Computed values

| compound | case | method | remark | overall energy of reaction per atom etched [eV] |
|---|---|---|---|---|
| α-AlF$_3$(01$\bar{1}$2) at the pentacoordinated surface site | reaction Al* + 3 F* + 2 SiH4(g) → Al vacancy + AlH2F(g) + 2 SiH3F(g) at a top Al atom (originally bonded to 5 F), 1.92 nm² cell | ωB97M-V//r²SCAN+rVV10 | r2SCAN+rVV10 missed its lab check on which materials etch | 6.52 |
| (0001) surface of fluorinated α-Al$_2$O$_3$, 10.2 F atoms/nm² | reaction Al* + 3 F* + 3 Si(CH3)3(OCH3)(g) → Al vacancy + Al(OCH3)3(g) + 3 SiF(CH3)3(g) at a top Al atom (originally bonded to 3 F and 3 O), in a rebuilt form of the surface, 1.37 nm² cell | ωB97M-V//r²SCAN+rVV10 | r2SCAN+rVV10 missed its lab check on which materials etch; the starting site has a lower form; the surface has many rebuilt forms, and lower ones may exist | 4.53 |
| β-phase ZrF$_4$(100) | reaction Zr* + 4 F* + 3 HBr(g) → Zr vacancy + ZrFBr3(g) + 3 HF(g) at a top Zr atom (originally bonded to 6 F), 1.54 nm² cell | ωB97M-V//r²SCAN+rVV10 | r2SCAN+rVV10 missed its lab check on which materials etch | 4.13 |